First-principles data

compound & space group & case & theory & remark & result & experimental value \\
\hline
tetragonal TmRhSi$_3$ & P4/nmm & - & r2SCAN meta-GGA & 4f moments left out & total magnetic moment per atom 0.00 Bohr magnetons per atom & - \\
GaSbO4 & P21212 & - & r2SCAN+rVV10 & - & volumetric mass density 6.72 g cm⁻³; energy relative to the most stable decomposition products 15 meV per atom; crystal binding energy relative to isolated atoms 4.73 eV atom⁻¹ & GaSbO4 (rutile, P42/mnm): density = 6.54 g/cm³ \\
BiZnO2Cl & P4mm & - & r2SCAN+D4 & - & volumetric mass density 6.42 g cm⁻³; energy relative to the most stable decomposition products 40 meV per atom & - \\
tetragonal Na$_2$HgO$_2$ & I4/mmm & (110) surface plane & band alignment in G0W0 (on r2SCAN's bands) & - & ionization energy (G0W0) 6.15 eV; E$_{vac}$ − E$_{CBM}$ (G0W0, most stable face) 2.73 eV & - \\